Relaxed structures from a DFT study of the reaction SiH3N(CH3)2* → SiH2N(CH3)2* + H* on Ru/Si-terminated CsCl-type RuSi(110) precovered with 3.1 PF3 per nm²

They can include metastable forms and reference structures, such as a clean host or a free molecule. Learned potentials proposed many of the starting structures, and made any amorphous part.

A slab (F9P3Ru32Si32), relaxed in rev-vdW-DF2 with the first 32 atoms held:
76
Lattice="10.1525 0 0 -3.3842 9.5719 0 0 0 25" pbc="T T F"
Ru 0.846 1.196 6
Si 3.384 1.196 6
Ru 5.922 1.196 6
Si 8.46 1.196 6
Si 0 3.59 6
Ru 2.538 3.59 6
Si 5.076 3.59 6
Ru 7.614 3.59 6
Ru -0.846 5.982 6
Si 1.692 5.982 6
Ru 4.23 5.982 6
Si 6.768 5.982 6
Si -1.692 8.375 6
Ru 0.846 8.375 6
Si 3.384 8.375 6
Ru 5.922 8.375 6
Si 0 0 8.072
Ru 2.538 0 8.072
Si 5.076 0 8.072
Ru 7.614 0 8.072
Ru -0.846 2.393 8.072
Si 1.692 2.393 8.072
Ru 4.23 2.393 8.072
Si 6.768 2.393 8.072
Si -1.692 4.786 8.072
Ru 0.846 4.786 8.072
Si 3.384 4.786 8.072
Ru 5.922 4.786 8.072
Ru -2.538 7.179 8.072
Si 0 7.179 8.072
Ru 2.538 7.179 8.072
Si 5.076 7.179 8.072
Ru 0.84 1.201 10.089
Ru 5.864 1.23 10.132
Ru 2.596 3.555 10.132
Ru 7.62 3.585 10.089
Ru -0.898 6.026 10.132
Ru 4.173 6.023 10.148
Ru 0.904 8.335 10.148
Ru 5.973 8.332 10.132
Si 3.365 1.177 10.166
Si 8.464 1.201 10.167
Si -0.002 3.586 10.165
Si 5.094 3.607 10.165
Si 1.675 5.958 10.174
Si 6.755 5.958 10.166
Si -1.681 8.398 10.165
Si 3.402 8.4 10.177
Ru 7.631 0.025 12.095
Ru -0.844 2.395 12.126
Ru 0.828 4.761 12.092
Ru 5.923 4.777 12.108
Ru -0.854 9.57 12.108
Si 5.1 0.014 12.215
Si 3.366 4.78 12.214
Si 0 7.16 12.214
Si 5.081 7.207 12.215
Si -0.004 0.031 12.268
Si 1.666 2.393 12.272
Ru 4.225 2.39 12.333
Si 6.799 2.399 12.268
Si -1.684 4.762 12.271
Ru 7.611 7.173 12.333
Ru 2.538 7.176 12.363
P 4.215 2.358 14.55
P 7.589 7.146 14.55
P 2.521 7.163 14.581
F 3.259 1.346 15.296
F 5.534 2.028 15.35
F 6.911 5.927 15.292
F 1.742 6.024 15.341
F 3.814 3.658 15.353
F -1.202 7.15 15.351
F 3.882 7.057 15.377
F 6.879 8.302 15.355
F 1.92 8.393 15.37
